We ran HISS on an N vacancy near the interface of Si3N4 on GaN(1-100) (2.5 Å into the amorphous Si3N4 from interface 2, at a site bonded to 3 Si, Fermi level at the VBM of GaN, against N2 molecules) (remark: one site in one model; not converged with the cell's size; not checked against measurements) and found that its defect formation energy E_f for q = +3 is -3.69 eV.
When the ligand transfer F* + Sn(acac)2 → acac* + SnF(acac), which hands acac to a top Ca atom (originally bonded to 7 F) on (111)-oriented CaF2 surface (1.52 nm² cell) is calculated with r2SCAN+rVV10, the length of the O–Ca bond formed in the reaction, in the product geometry is 2.28 Å.
We ran optB88-vdW//rev-vdW-DF2 on the reaction Rh(EtCp)(cod)* → Rh(cod)* + (EtCp)* on Rh(211) precovered with 7.9 NH per nm² (1.78 nm² cell, cod: 1,5-cyclooctadiene) (remark: the same calculation in rev-vdW-DF2 missed its lab check on clean surfaces' barriers; any barrier to entering the layer is left out; only an estimate, as no saddle converged) and found that its E_a,app (from the gas-phase reactant) is -0.08 eV.
We ran ωB97M-V/SMD//B3LYP-D4 with no outer waters on [Sn(C2H7NO)(OH)(H2O)]⁺ in aqueous solution (distorted seesaw, singlet, ligand bound by 1 alcohol OH and 1 amine N, protonated at coordinated alcohol O; ligand, in any protonation state: ethanolamine) and found that its orbital energy of the HOMO is -9.266 eV, its LUMO energy (may be a diffuse state) is 0.691 eV, its continuum solvation free energy ΔG_solv is -283.6 kJ mol⁻¹ and its dipole moment μ about the centre of mass is 5.37 D.
We ran HSE06 ΔSCF on r2SCAN+rVV10 geometries on a surface Hf atom (bonded to 4 O, and to 2 F of the adsorbate; 0.8 Å below the adsorbate-free surface's top heavy atom) beside reacted SiF4 (split into F3Si (on Hf and O) and F (on Hf)) on pristine monoclinic HfO2(001) (coverage 0.95 per nm²) (remark: its lab check passed, but had no case like this; the surface is metastable, as it has a lower form; other products may be lower; less sure for a transition metal in a compound) and found that its Hf 4f7/2 binding energy shift relative to the substrate peak is 0.33 eV.
We ran PBEsol on r2SCAN geometries on a single interstitial Ag atom in a-HfO2 (charge +1, mean over cells) (remark: not checked against measurements; a learned potential made the glass; a lower path may be missing; the glass settles at the lowest site, which raises the barrier) and found that its barrier to diffuse 10 Å from its lowest-energy site is 2.55 eV.
When Na on Ga's site in β-Ga2O3 [C2/m] (octahedral Ga site, neutral) is calculated with r2SCAN (remark: rough, as an atom is too loosely held to be harmonic), the on-site force constant of Na along the softest direction is 5.4 eV/Å², the intermediate principal on-site spring constant k_mid of sodium is 9.8 eV/Å² and the on-site IFC of Na (stiffest axis) is 12.8 eV/Å².
When the (112) facet of Pt [Fm-3m] (unreconstructed, vicinal to (111)) is calculated with LDA on rescaled PBEsol geometries (remark: not checked against measurements), the surface energy is 2.25 J m⁻². Experiment gives Pt (Fm-3m) a mean surface energy of 2.28 J/m² (polycrystal).
We ran r2SCAN+rVV10//rev-vdW-DF2 on the SiH3N(CH3)2 adsorbate on a C54-type TiSi2(111) slab with Si termination and 1.7 preadsorbed C6H6 per nm² (1.82 nm² cell) (remark: the same calculation in rev-vdW-DF2 missed its lab check on clean surfaces) and found that its chemisorption or physisorption energy (negative if bound) is -1.06 eV.
When the Al_Mg-B_Mg associate in B1 MgO (charge +1, spin 1/2, about Cs symmetry, nucleus: O with 1 B at 1.53 Å and 5 Mg at 2.09 to 2.39 Å, 1.53 Å from the atom with the most spin, mean of 2 alike) is calculated with PBEsol on HSE06 geometries, the a_iso(¹⁷O) is -73.7 MHz, the ¹⁷O dipolar hyperfine coupling T (A∥ = a_iso + 2T) is -4.85 MHz, the ¹⁷O quadrupolar coupling constant C_Q is -4.19 MHz and the spin-up minus spin-down electron count in the atom's Voronoi cell is 0.041 electrons.
We ran CCSD(T)//ωB97X-D3(BJ) on the gas-phase oxidative addition of H2O to Pt(CH3)2(CO)2 to form PtH(CH3)2(OH)(CO)2 (remark: the same calculation in ωB97M-V missed its lab check on activation energies; its basis overbinds saddles with such heavy atoms, so the barrier is probably too low) and found that its singlet TS enthalpy relative to isolated reactants (T = 298 K) is 277.2 kJ mol⁻¹.
When the reaction H2* + Cl* → HCl* + H* on Al-terminated γ-TiAl(110) precovered with 11.0 Cl per nm² (1.37 nm² cell) is calculated with RPBE//rev-vdW-DF2 (remark: the surface itself rearranges; the layer rearranges into a lower form than its reference; the layer has a lower arrangement that the search missed; the barrier may be too high, as the path starts above the reactants' lowest state; may include a further rebuilding of the surface; the layer is metastable), the energy barrier measured from the isolated adsorbed reactants is 3.36 eV.